Simulation summary

HISS gives O_i defect in amorphous In-Ga-Zn oxide, cation ratio In:Ga:Zn = 2:1:2 (at a site where it rests at charge 0 as a peroxide ion, with O bonded to Ga at 1.93 Å, In at 2.32 Å, In at 2.50 Å, and O bonded to Ga at 1.99 Å, Zn at 2.05 Å, Fermi level at the conduction band minimum, against ½O2) (remark: a learned potential made the glass; not checked against measurements, and a related check on crystals missed; a single hole may be bound too weakly; one site in one model; includes a lasting rearrangement of the glass) a formation energy in charge state -1 of 0.30 eV.
optB88-vdW//rev-vdW-DF2 predicts that CH3CH2CH2CH(ads) on Ni2Al3(10-11) with Al termination (remark: the same calculation in rev-vdW-DF2 missed its lab check) has a ΔE_form (ref. CH4(g) and H2(g)) of 1.93 eV.
r2SCAN+rVV10//rev-vdW-DF2 predicts that SiCl2OC(CH3)(CHC(CH3)(O)) adsorbed on Sc/Si-terminated ScSi(010) (axes c < a < b) (remark: the same calculation in rev-vdW-DF2 missed its lab check) has a formation energy with respect to gaseous CH4, H2O, SiH4, HCl and H2 of -0.11 eV.
HSE06 gives C on Si's site near the interface of SiO2 on the polar faces of 4H-SiC (1.7 Å into the amorphous SiO2 from interface 1, the Si face, (0001), of 4H-SiC against SiO2, at a site bonded to 4 O, Fermi level at the VBM of 4H-SiC, against graphite and Si) (remark: one site in one model; not checked against measurements) a defect formation energy in charge state 0 of 5.79 eV.
RPBE//rev-vdW-DF2 predicts that HCO(ads) on Mo5Si3(110) with Si termination (remark: the same calculation in rev-vdW-DF2 missed its lab check) has a ΔE_form with CH4, H2O and H2 gases as the energy reference of 1.98 eV.
HSE06 predicts that an As vacancy near the interface of Al2O3 on cation-terminated In0.5Ga0.5As(001) (7.9 Å into the In0.5Ga0.5As from interface 1, the upper cation-terminated (001) face of In0.5Ga0.5As against Al2O3, at a site bonded to 2 Ga + 2 In, Fermi level at the VBM of In0.5Ga0.5As, against grey As) (remark: one site in one model; not checked against measurements) has a defect formation energy in charge state +1 of 2.20 eV, a defect formation energy in charge state 0 of 2.96 eV and a defect formation energy in charge state -2 of 4.78 eV.
HSE06 gives an interface-adjacent O interstitial in the Al2O3/GaN(0001) heterostructure (5.1 Å into the amorphous Al2O3 from interface 2, the N face, (000-1), of GaN against Al2O3, bonded to 2 Al + 1 O at charge 0, bonded to 3 Al at charge -2, Fermi level at the VBM of GaN, against O2 molecules) (remark: one site in one model; not checked against measurements) a defect formation energy in charge state 0 of 0.59 eV and a defect formation energy in charge state -2 of 3.07 eV.
r2SCAN+rVV10//rev-vdW-DF2 predicts that SiH2I on Co/Si-terminated CoSi(100) with 5.1 preadsorbed I atoms/nm² (slab cell with a surface area of 1.17 nm²) (remark: the same calculation in rev-vdW-DF2 missed its lab check on clean surfaces; the search may have missed a lower arrangement of the layer; the slab's lower magnetic state isn't used) has a ΔE_form with SiH4, HI and H2 gases as the energy reference of -0.79 eV and a change in adsorption energy relative to the clean surface (positive = weaker binding) of 2.23 eV.
r2SCAN predicts that near-interface O vacancy in GeO2/Ge(110) (3.3 Å from interface 1 on the amorphous GeO2 side, bonded to 2 Ge atoms, E_F at the valence-band top of Ge, relative to molecular O2) (remark: one site in one model; not checked against measurements) has a defect formation energy in charge state 0 of 2.77 eV.
optB88-vdW//rev-vdW-DF2 gives Hf/N-terminated HfN(100) with adsorbed HfH(NH) (remark: the same calculation in rev-vdW-DF2 missed its lab check) a formation energy, ΔE_form, using solid Hf, NH3 gas and H2 gas as references of -1.38 eV.
HISS predicts that N on O's site in amorphous Ga-Zn oxide (Ga:Zn = 5:1) (at an O site originally bonded to Ga at 1.84 Å, Ga at 1.88 Å, Ga at 1.90 Å, Fermi level at the conduction band minimum, against ½N2 and ½O2) (remark: a learned potential made the glass; not checked against measurements, and a related check on crystals missed; one site in one model) has a formation energy in charge state +1 of 7.28 eV and a formation energy in charge state -1 of 2.77 eV.
optB88-vdW//rev-vdW-DF2 predicts that CH3CHOH* on hfac-precovered Ru(0001) (1.3 hfac/nm²) (1.59 nm² cell, hfac: hexafluoroacetylacetonate) (remark: the same calculation in rev-vdW-DF2 missed its lab check on clean surfaces) has a ΔE_form with CH4, H2O and H2 gases as the energy reference of 0.93 eV.
RPBE//rev-vdW-DF2 predicts that atomic oxygen adsorbed on the Ir(211) surface with 1.6 preadsorbed acetylacetonate ligands per nm² (1.82 nm² cell, acac: acetylacetonate) (remark: the same calculation in rev-vdW-DF2 missed its lab check on clean surfaces; the layer has a lower arrangement that the search missed; the search may have missed a lower arrangement of the layer) has a ΔE_form (ref. H2O(g) and H2(g)) of 0.13 eV.
r2SCAN predicts that a single indium vacancy near the interface of fully strained In0.5Ga0.5As on (001)-oriented InP (2.2 Å into the In0.5Ga0.5As from interface 1, at a site bonded to 4 As, Fermi level at the VBM of In0.5Ga0.5As, against tetragonal In) (remark: one site in one model; not checked against measurements) has a defect formation energy in charge state -2 of 3.69 eV.
HSE06 predicts that interstitial fluorine in amorphous gallium zinc oxide (Ga:Zn = 1:1) (site where it relaxes to a fluoride ion in the -1 charge state, F coordinated to Ga (1.88 Å) and Zn (2.14 Å), Fermi level at the CBM, relative to ½F2) (remark: a learned potential made the glass; not checked against measurements; one site in one model) has a formation energy in charge state -1 of -3.56 eV.
optB88-vdW//rev-vdW-DF2 gives SiH3SiHSiH3(ads) on Si-terminated t-MoSi2(112) (F precoverage = 14.5 nm⁻²) (slab cell with a surface area of 1.24 nm²) (remark: the same calculation in rev-vdW-DF2 missed its lab check on clean surfaces; the surface itself rearranges; the layer rearranges into a higher form than its reference, and a lower one may exist; the layer has a lower arrangement that the search missed; may include a further rebuilding of the surface) a ΔE_form (ref. SiH4(g) and H2(g)) of 0.14 eV and a change in adsorption energy relative to the clean surface (positive = weaker binding) of 1.26 eV.
HSE06 predicts that an As vacancy near the interface of HfO2 on In-terminated InAs(001) (5.0 Å into the InAs from interface 1, the upper cation-terminated (001) face of InAs against HfO2, at a site bonded to 4 In, Fermi level at the VBM of InAs, against grey As) (remark: one site in one model; the defect moves or rebonds away from this site; not converged with the cell's size; not checked against measurements) has a defect formation energy in charge state -3 of 5.53 eV.
HSE06 predicts that interstitial hydrogen near the interface between HfO2 and Ge(001) (0.2 Å into the amorphous HfO2 from interface 1, the upper (001) face of Ge against HfO2, bonded to 1 O at charge +1, bonded to 1 O at charge -1, Fermi level at the VBM of Ge, against H2 molecules) (remark: one site in one model; includes a wider rearrangement of the stack; its depth differs with its charge; not checked against measurements) has a defect formation energy in charge state +1 of -1.12 eV.
rev-vdW-DF2 predicts that SiBrI2 adsorbed on silicon-terminated ZrSi2(021) (lattice axes c < a < b) (remark: this method missed its lab check; some starts fell apart, so it may be short-lived) has a formation energy ΔE_f with respect to gaseous HBr, SiH4, HI and H2 of -3.57 eV.
RPBE//rev-vdW-DF2 predicts that the CoCl adsorbate on the Si termination of CoSi2(111) with an existing CH3 adlayer (5.4 CH3 nm⁻²) (slab cell with a surface area of 1.12 nm²) (remark: the same calculation in rev-vdW-DF2 missed its lab check on clean surfaces; the surface itself rearranges) has a formation energy, ΔE_form, using solid Co, HCl gas and H2 gas as references of -1.00 eV and a change in adsorption energy relative to the clean surface (positive = weaker binding) of -0.05 eV.
RPBE//rev-vdW-DF2 predicts that BH2 adsorbed on Mo(321) precovered with 3.0 (CH3)3CN per nm² (1.67 nm² cell) (remark: the same calculation in rev-vdW-DF2 missed its lab check on clean surfaces; the layer rearranges into a lower form than its reference; the search may have missed a lower arrangement of the layer) has a ΔE_form (ref. BH3(g) and H2(g)) of -2.35 eV.
HSE06 predicts that C substituting for Si close to the interface between Al2O3 and 4H-SiC(0001) (4.2 Å into the 4H-SiC from interface 1, the Si face, (0001), of 4H-SiC against Al2O3, at a site bonded to 4 C, Fermi level at the VBM of 4H-SiC, against graphite and Si) (remark: one site in one model; not checked against measurements) has a defect formation energy in charge state 0 of 3.81 eV.
HSE06 predicts that the O2 interstitial in amorphous Ga-Zn oxide with a cation ratio of Ga:Zn = 2:1 (void-adjacent sites (mean), Fermi energy at the CB minimum, w.r.t. O2 gas) (remark: a learned potential made the glass; not checked against measurements, and a related check on crystals missed; without dispersion) has a formation energy in charge state 0 of 0.72 eV, a formation energy in charge state -1 of -0.28 eV and a formation energy in charge state -2 of -1.13 eV.
rev-vdW-DF2 gives CH3CH(ads) on NiAl(100) with Al termination (remark: this method missed its lab check) a ΔE_form (ref. CH4(g) and H2(g)) of 0.79 eV.